Calculated properties

| formula | space group | system | theory | remark | result |
|---|---|---|---|---|---|
| HfZrO4 (hafnium zirconate) | Pc | complex formed by a Ga atom occupying a Hf lattice site and a Ti atom occupying a Hf lattice site, polar orthorhombic phase, Hf and Zr in alternate (001) planes, charge -1, atom: O with 1 Ti at 1.80 Å, 1 Zr at 2.19 Å and 1 Ga at 2.35 Å, 1.8 Å from the defect | PBEsol ΔSCF on r2SCAN geometries | such values missed their lab check | O 1s XPS chemical shift vs. the equivalent site in the defect-free crystal -0.29 eV; O 1s core-level shift with respect to the site-averaged pristine bulk value -0.52 eV |
| α-Al2O3 | R-3c | Hf on Al's site next to Zn on Al's site, charge +1, spin 1/2, about C1 symmetry, nucleus: O with 3 Al at 1.82 to 1.94 Å and 1 Zn at 1.92 Å, 3.09 Å from the atom with the most spin | HSE06 | HSE06, which gave the structure, may spread the hole too far | principal component of A(¹⁷O) with the smallest absolute value 5.33 MHz; principal component of A(¹⁷O) with the second-largest magnitude 5.36 MHz; ¹⁷O principal hyperfine coupling constant (largest in magnitude) -29.9 MHz; core-polarization contribution to the ¹⁷O isotropic hyperfine coupling constant 9.60 MHz |
| monoclinic HfO2 | P21/c | La on Hf's site next to Si on Hf's site, charge 0, spin 1/2, about C1 symmetry | DD-PBE0 on HSE06 geometries | a lower, rearranged state exists | total spin population on the Hf atoms -0.02 electrons; total spin population on the La atoms 0.01 electrons; total spin population on the O atoms 1.02 electrons; total spin population on the Si atoms 0.00 electrons |
| V2N (divanadium nitride) | P-31m | carbon trapped by the nitrogen vacancy, the lowest of the inequivalent N sites, C coordinated by 6 V, vacancy formation included, C supplied by CH4 releasing H2, removed N to the pure element | PBEsol on rescaled r2SCAN geometries | not checked against measurements | energy of solution ΔE_sol (ZPE not included) 2.90 eV; ZPE-corrected solution energy (ZPE from r2SCAN) 2.37 eV |
| intermediate formed when RhHF5 undergoes gas-phase ligand exchange with SiH4 to yield RhH2F4 and SiH3F | - | S = 3/2, reacting bonds limited to Rh-F (old) and Si-F (new) | ωB97X-D3(BJ) | - | net charge of the first reactant fragment from Hirshfeld population analysis -0.25 e; total spin population on the atoms of the first reactant 2.00 |
| a-SiO2 surface at a coverage of 4.1 OH/nm² | - | band of the Si-O stretch of OH bonded to Si (mixed with the motion of the slab's own bonds; the lower in wavenumber of 2 such; 2 modes per cell) at the reacting site after the step O-H* + SiH3(NiPr2) → O-SiH3* + HNiPr2, A_cell = 1.5 nm² | rev-vdW-DF2 | such values missed their lab check in r2SCAN+rVV10; one small patch, and a learned potential made the glass; the product may have lower forms | intensity-weighted band centre (harmonic) 919 cm⁻¹ |
| the reaction CH3N(CH3)CHC(CH2)O* → CH3N(CH2)CHC(CH2)O* + H* on Ni/Si-terminated NiSi(010) (axes b < a < c) | - | - | harmonic transition-state theory on optB88-vdW//rev-vdW-DF2 | the same calculation in rev-vdW-DF2 missed its lab check on barriers | log10 k_fwd (s⁻¹) at 200 °C 2.0; log10 k_fwd (s⁻¹) at 300 °C 4.0; log10 k_fwd (s⁻¹) at 400 °C 5.5; base-10 logarithm of the per-site reverse rate constant in s⁻¹ at 300 °C and unit coverages -0.2 |
| cubic yttrium sesquioxide | Ia-3 | complex formed by a Hf atom occupying an Y lattice site and a Si atom occupying an Y lattice site, charge -2, Y position with CN 6 and d(Y–O) = 2.25–2.33 Å, plus Y position with CN 6 and d(Y–O) = 2.28 Å | r²SCAN | such values missed their lab check, which had only other elements | initial-state Y 3d core-level binding energy shift relative to the pristine crystal for an atom 2.9 Å from the defect center -0.24 eV; initial-state Y 3d core-level binding energy shift relative to the pristine crystal for an atom 3.3 Å from the defect center -0.64 eV; initial-state Y 3d core-level binding energy shift relative to the pristine crystal for an atom 3.8 Å from the defect center -0.66 eV; initial-state Y 3d core-level binding energy shift relative to the pristine crystal for an atom 4.1 Å from the defect center -0.89 eV; initial-state Y 3d core-level binding energy shift relative to the pristine crystal for an atom 4.4 Å from the defect center -0.58 eV |
| amorphous InGaZnO4 cooled from the melt at 3 K/ps | - | O atom (bonded to 1 Ga and 2 Zn; to 1 Ga and 3 Zn without the defect; 2.46 Å from the defect) at an O vacancy (charge 0; the missing O was bonded to 2 In and 2 Zn; nearest metals In at 1.9 Å, In at 1.9 Å, Zn at 2.2 Å, Zn at 2.3 Å and Ga at 3.4 Å) | r²SCAN | not checked against measurements; a learned potential made the glass; with the core hole its sign may differ | initial-state O 1s binding energy relative to the average for oxygen in the defect-free film -0.44 eV; initial-state O 1s core-level binding energy shift relative to the same atom in the defect-free structure 0.17 eV |
| polar orthorhombic (Pca21) Hf0.5Zr0.5O2 with La on 6.25% of the cation sites and Cl on 3.12% of the anion sites | - | 0 GPa, Hf15Zr15La2O62Cl2 quasirandom supercell, single configuration, single domain, 1-axis on the long axis, 3-axis on the polarization vector as defined from cubic fluorite | LDA | not checked against measurements | piezoelectric tensor component e33 -1.65 C/m²; piezoelectric tensor component e31 -1.24 C/m²; piezoelectric tensor component e32 -1.59 C/m²; piezoelectric tensor component e15 -0.15 C/m²; piezoelectric tensor component e24 0.63 C/m² |
| amorphous In-Ga-Zn oxide (In:Ga:Zn = 5:1:6) | - | O atom (neighbours Ga at 1.87 Å (which has 3 O), Zn at 1.92 Å (4 O), Zn at 2.04 Å (5 O), In at 2.43 Å (6 O); 2.78 Å from the defect) at an O vacancy holding one H (charge 0; as H on metal; the missing O was bonded to 1 In, 1 Ga and 1 Zn; nearest metals Zn at 1.7 Å, Ga at 1.8 Å, In at 2.3 Å, Zn at 3.4 Å and Zn at 3.5 Å) | HSE06 on r2SCAN geometries | not checked against measurements; a learned potential made the glass; it may ionize in a larger cell; this form is never the stable one in HSE06 | isotropic ¹⁷O hyperfine constant a_iso -35.2 MHz; principal value of A(¹⁷O) with the smallest magnitude -24.4 MHz; principal value of A(¹⁷O) with the second-largest magnitude -24.7 MHz; principal ¹⁷O hyperfine coupling constant of largest magnitude -56.6 MHz |
| rutile cell of 16 TiO2 formula units in which 1 Zn and 2 Sb occupy Ti sites | - | configuration: lowest energy found, geometry: stress-free, space group: P1, axes: ideal rutile with a ≤ b, single domain, 0 K, fixed strain | GGA-PBEsol | the same calculation in r2SCAN+rVV10 missed its lab check; the rutile cell can't hold a distortion that may lower it; a very soft mode makes the permittivity uncertain along one axis; functionals disagree on whether it's polar; the cell is polar, so this may be a frozen ferroelectric's response; undoped rutile TiO2 comes out much too soft | average static dielectric constant 217; static dielectric constant ε0 in the a direction 99.7; zero-frequency dielectric constant for E ∥ b 101; static dielectric constant along c 451 |
| interfacial Ge in the Mo(110)/Si3N4(0001) coincidence interface (beta polymorph of Si3N4) | - | most favorable segregation site, 1 solute per 1.05 nm², supercell with 15:2 surface cells, rotation angle 19.5°, in-plane strains in Si3N4 of 3.6% and 1.5% | r²SCAN | an idealized interface, with no sites tried inside the Si3N4 | shortest Ge–Mo interatomic distance involving the solute 2.61 Å; shortest Ge–N interatomic distance involving the solute 3.13 Å; shortest Ge–Si interatomic distance involving the solute 3.46 Å; Bader charge of the germanium solute -0.45 e; germanium solute atomic volume from Voronoi analysis 17.7 Å³ |
| a single Co adatom at a close-packed step of Mo(110) | - | - | transition-state theory on r2SCAN+rVV10 | this method missed its lab check on barriers; the search for paths was incomplete; a saddle lies slightly off the traced path; functionals disagree on its spin; the slab's magnetism may be an artefact | periphery-diffusion hopping rate per path along the foot of the step at 25 °C 260000 s⁻¹; periphery-diffusion hopping rate per path along the foot of the step at 100 °C 6.6e+06 s⁻¹; periphery-diffusion hopping rate per path along the foot of the step at 250 °C 2.6e+08 s⁻¹; periphery-diffusion hopping rate per path along the foot of the step at 400 °C 2e+09 s⁻¹ |
| h-BN | P63/mmc | Be on B's site next to C on B's site, at the measured lattice, charge 0, Cs symmetry, local vibrational mode: the only one | HSE06 | may lie within the host's longitudinal optical band | harm. freq. 1584 cm⁻¹ |
| (Li, Sc) co-doped layered hexagonal ZnO with 4.17% Li and 4.17% Sc on the cation sites, layers held flat | - | cell and ions relaxed to zero stress, single Zn44Li2Sc2O48 SQS cell | r²SCAN | not checked against measurements | energy relative to the wurtzite phase 90.7 meV per formula unit |
| MoP | P-6m2 | Zr on Mo's site | RPBE on r2SCAN geometries | not checked against measurements | solution energy of Zr relative to bulk Zr and bulk Mo -0.68 eV |
| bixbyite diindium trioxide | Ia-3 | complex formed by a N atom occupying an O lattice site and a Ti atom occupying an In lattice site, charge +1, spin 1/2, on the In site with 6 O at a mean 2.19 Å, about C1 symmetry, nucleus: In with 5 O at 2.09 to 2.20 Å and 1 N at 2.50 Å, 2.5 Å from the atom with the most spin | r2SCAN on HSE06 geometries | this charge is never the stable one; the isotropic part lacks core polarization | ¹¹⁵In isotropic hyperfine constant -221 MHz; axial component of the ¹¹⁵In hyperfine tensor, (A∥ − a_iso)/2 9.67 MHz |
| T-phase (P4mm) PbTiO3 (001) layer between two grounded Cu (001) contacts | - | N = 16 cation planes, terminations TiO2 (bottom) and PbO (top), Cu electrodes, fcc, in-plane lattice set by the film, sharp interfaces, single domain, P toward the top interface | r2SCAN+rVV10 | not checked against measurements; the electrode is strained by up to 8.7%; a band edge is near the Fermi level in r2SCAN+rVV10, so carriers may spill into the film | Pz(film center)/Pz(bulk) 90 % |
| the reaction Mo(N(CH3)2)4(NH3)* → Mo(N(CH3)2)3(NH3)* + N(CH3)2* on Mo/N-terminated β-Mo2N(001) | - | - | harmonic transition-state theory on r2SCAN+rVV10//rev-vdW-DF2 | the same calculation in rev-vdW-DF2 missed its lab check on barriers; only an estimate, as no saddle converged | base-10 logarithm of the per-site reverse rate constant in s⁻¹ at 300 °C and unit coverages -0.7 |
| Hf0.75Zr0.25O2:La (Pca2₁, 6.25% cation-site substitution, 1.56% of O sites vacant for charge balance) | - | zero stress, one Hf23Zr7La2O63 SQS supercell, coherent switching path through the t-phase | GGA-PBEsol | the same calculation in r2SCAN+rVV10 missed its lab check; the tetragonal structure is distorted; real films switch at far lower fields | intrinsic switching field from the maximum slope of the energy path, forward 17.5 MV/cm; intrinsic switching field from the maximum slope of the energy path, backward 9.5 MV/cm |
| transformation of Si(CH3)2(OSiH3)(CH2CH3) plus HF into SiF(CH3)2(CH2CH3) plus SiH3(OH) under aqueous conditions | - | 1 M undissociated species in pure water, implicit solvent only | r2SCAN-D4/SMD//B3LYP-D4 | checked against only a few measurements; the continuum hydrates HF too weakly | free-energy change ΔG from reactants to products at 25 °C -38.0 kJ mol⁻¹ |
| molecular O2 at an interstitial site in a-In-Zn-O (In:Zn atomic ratio 1:5) | - | - | r²SCAN | a learned potential made the glass; not checked against measurements, and a related check on crystals missed | site-to-site standard deviation of the effective correlation energy U at void-adjacent sites 0.50 eV |
| rock-salt phase of Al0.75Sc0.25N containing 8.33 at.% Ti (cation basis) and 8.33 at.% C (anion basis) | - | cell and ions relaxed to zero stress, single Al32Sc12Ti4C4N44 SQS cell | HSE06 on r2SCAN+rVV10 geometries | this method missed its lab check | calculated band gap Eg (counting any defect levels) 1.71 eV |